| compound | space group | theory | mean distance from the Cs site to its 4 nearest neighbours [Å] |
|---|---|---|---|
| monoclinic CsH2PO3Te | Cm, No. 8 | PBEsol | 3.203 |